DFT results

We ran DFT-r2SCAN on the H interstitial in Ti2TaN3 (P63/mmc) and found that its interstitial hydrogen binding energy is -0.96 eV, its volume change on inserting one H atom is 3.0 Å³ and its change in total magnetic moment of the cell on adding one H atom is 0.00 Bohr magnetons.
When the H interstitial in B20 PtAl is calculated with DFT-r2SCAN, the interstitial hydrogen binding energy is -0.79 eV and the volume change on inserting one H atom is 3.3 Å³.
When the H interstitial in Y2ThNi2 (Immm) is calculated with DFT-r2SCAN, the interstitial hydrogen binding energy is 0.83 eV, the volume change on inserting one H atom is 6.3 Å³ and the change in total magnetic moment of the cell on adding one H atom is 0.82 Bohr magnetons.
We ran DFT-r2SCAN on interstitial H in Ni5RuPt5Cu (Pmmm) and found that its interstitial hydrogen binding energy is -0.19 eV, its volume change on inserting one H atom is 1.4 Å³, its change in total magnetic moment of the cell on adding one H atom is -1.24 Bohr magnetons and its net moment loss −ΔM on addition of one H atom is 1.24 Bohr magnetons.
We ran DFT-r2SCAN on the H interstitial in orthorhombic perovskite scandium aluminate and found that its interstitial hydrogen binding energy is -3.59 eV, its volume change on inserting one H atom is 3.0 Å³ and its change in total magnetic moment of the cell on adding one H atom is 1 Bohr magnetons.
When the H interstitial in Ti16B31C (P-6m2) is calculated with DFT-r2SCAN, the interstitial hydrogen binding energy is -1.63 eV, the volume change on inserting one H atom is 2.0 Å³ and the change in total magnetic moment of the cell on adding one H atom is 0.00 Bohr magnetons.
When the H interstitial in Ti2Os3Si (Immm) is calculated with DFT-r2SCAN, the interstitial hydrogen binding energy is -0.96 eV, the volume change on inserting one H atom is 3.0 Å³ and the change in total magnetic moment of the cell on adding one H atom is 0.00 Bohr magnetons.
When the H interstitial in ZrCu2Si2 (I4/mmm) is calculated with DFT-r2SCAN, the interstitial hydrogen binding energy is -1.51 eV, the volume change on inserting one H atom is 3.4 Å³ and the change in total magnetic moment of the cell on adding one H atom is 0.00 Bohr magnetons.
We ran DFT-r2SCAN on the H interstitial in PdSn2 (Cmce) and found that its interstitial hydrogen binding energy is -0.83 eV, its volume change on inserting one H atom is 10.0 Å³ and its change in total magnetic moment of the cell on adding one H atom is 0.00 Bohr magnetons.
We ran DFT-r2SCAN on the H interstitial in TiTaC2 (I41/amd) and found that its interstitial hydrogen binding energy is -1.53 eV and its volume change on inserting one H atom is 3.0 Å³.
When the H interstitial in GeB39P40 (P-4) is calculated with r2SCAN+rVV10, the interstitial hydrogen binding energy is -2.10 eV, the volume change on inserting one H atom is 7.5 Å³ and the change in total magnetic moment of the cell on adding one H atom is 0.00 Bohr magnetons.
We ran r2SCAN+rVV10 on the H interstitial in chalcopyrite-type BeSiP2 (remark: may include the filling of a band) and found that its interstitial hydrogen binding energy is -1.93 eV.
We ran r2SCAN+rVV10 on the H interstitial in ordered Sr0.75Ca0.25Bi3 (Pm) and found that its interstitial hydrogen binding energy is -0.61 eV, its volume change on inserting one H atom is 3.1 Å³ and its change in total magnetic moment of the cell on adding one H atom is 0.00 Bohr magnetons.
When the H interstitial in Fe13Ir3 (P4/mmm) is calculated with DFT-r2SCAN, the interstitial hydrogen binding energy is -0.23 eV, the volume change on inserting one H atom is 2.4 Å³, the change in total magnetic moment of the cell on adding one H atom is -0.03 Bohr magnetons and the net moment loss −ΔM on addition of one H atom is 0.03 Bohr magnetons.
We ran DFT-r2SCAN on the H interstitial in LuSc4RhPd3Cu (P4/nmm) and found that its interstitial hydrogen binding energy is 1.10 eV, its volume change on inserting one H atom is 0.4 Å³ and its change in total magnetic moment of the cell on adding one H atom is 0.00 Bohr magnetons.
When interstitial H in Nd12ScMg45 (R3m) is calculated with DFT-r2SCAN (remark: 4f moments left out), the interstitial hydrogen binding energy is 1.21 eV, the volume change on inserting one H atom is 0.8 Å³ and the change in total magnetic moment of the cell on adding one H atom is 1.28 Bohr magnetons.
When the H interstitial in PdCu2Be3 (P-3m1) is calculated with DFT-r2SCAN, the interstitial hydrogen binding energy is -0.92 eV, the volume change on inserting one H atom is 3.6 Å³ and the change in total magnetic moment of the cell on adding one H atom is 0.00 Bohr magnetons.
When the H interstitial in RuIrTe4 (P21/c) is calculated with DFT-r2SCAN, the interstitial hydrogen binding energy is -0.87 eV, the volume change on inserting one H atom is 3.2 Å³ and the change in total magnetic moment of the cell on adding one H atom is 0.00 Bohr magnetons.
When the H interstitial in MgAu2InSn2 (P-4m2) is calculated with DFT-r2SCAN, the interstitial hydrogen binding energy is -0.94 eV, the volume change on inserting one H atom is 8.1 Å³ and the change in total magnetic moment of the cell on adding one H atom is 0.00 Bohr magnetons.
We ran DFT-r2SCAN on the H interstitial in ReIrSi2 (Fm-3m) (remark: sensitive to the k-mesh) and found that its interstitial hydrogen binding energy is -1.95 eV.
When the H interstitial in W4BeB4 (C2/m) is calculated with DFT-r2SCAN (remark: in a cell of 27 atoms), the interstitial hydrogen binding energy is -1.67 eV and the volume change on inserting one H atom is 2.6 Å³.
When the H interstitial in Yb6Cu23 (Fm-3m) is calculated with DFT-r2SCAN, the interstitial hydrogen binding energy is 1.10 eV, the volume change on inserting one H atom is -3.0 Å³ and the change in total magnetic moment of the cell on adding one H atom is 0.00 Bohr magnetons.
We ran DFT-r2SCAN on the H interstitial in Ni3Al2Si (P-3m1) and found that its interstitial hydrogen binding energy is -1.05 eV, its volume change on inserting one H atom is 3.7 Å³ and its change in total magnetic moment of the cell on adding one H atom is 0.00 Bohr magnetons.
We ran r2SCAN+rVV10 on interstitial H in KYTe2 (R-3m) and found that its interstitial hydrogen binding energy is -1.66 eV, its volume change on inserting one H atom is 1.3 Å³ and its change in total magnetic moment of the cell on adding one H atom is 1 Bohr magnetons.
When the H interstitial in nickel diphosphide (Pnnm) is calculated with OFR2 (remark: in a cell of 12 atoms), the interstitial hydrogen binding energy is -0.98 eV and the volume change on inserting one H atom is 6.0 Å³.
We ran DFT-r2SCAN on the H interstitial in LiHfPd (P4/nmm) and found that its interstitial hydrogen binding energy is 0.91 eV, its volume change on inserting one H atom is 2.1 Å³ and its change in total magnetic moment of the cell on adding one H atom is 0.00 Bohr magnetons.
We ran DFT-r2SCAN on interstitial H in MnPd7 (Fm-3m) and found that its interstitial hydrogen binding energy is 0.07 eV, its volume change on inserting one H atom is 2.5 Å³, its change in total magnetic moment of the cell on adding one H atom is -0.93 Bohr magnetons and its net moment loss −ΔM on addition of one H atom is 0.93 Bohr magnetons.
We ran DFT-r2SCAN on the H interstitial in K3Fe2Co10As36 (P1) and found that its interstitial hydrogen binding energy is -1.03 eV, its volume change on inserting one H atom is 5.2 Å³ and its change in total magnetic moment of the cell on adding one H atom is 1.25 Bohr magnetons.
We ran DFT-r2SCAN on the H interstitial in UNiSi2 (Cmcm) and found that its interstitial hydrogen binding energy is -0.02 eV, its volume change on inserting one H atom is 0.7 Å³ and its change in total magnetic moment of the cell on adding one H atom is 0.06 Bohr magnetons.
When interstitial H in Ni3Al3Si4 (Im-3m) is calculated with DFT-r2SCAN, the interstitial hydrogen binding energy is -1.10 eV, the volume change on inserting one H atom is 4.3 Å³ and the change in total magnetic moment of the cell on adding one H atom is 0.00 Bohr magnetons.
We ran DFT-r2SCAN on the H interstitial in TaCo (Pm-3m) and found that its interstitial hydrogen binding energy is -0.25 eV, its volume change on inserting one H atom is 2.4 Å³, its change in total magnetic moment of the cell on adding one H atom is 0.65 Bohr magnetons and its net moment loss −ΔM on addition of one H atom is -0.65 Bohr magnetons.
We ran DFT-r2SCAN on interstitial H in Mn20Co59 (I-4) and found that its interstitial hydrogen binding energy is 0.13 eV, its volume change on inserting one H atom is 1.6 Å³, its change in total magnetic moment of the cell on adding one H atom is -0.12 Bohr magnetons and its net moment loss −ΔM on addition of one H atom is 0.12 Bohr magnetons.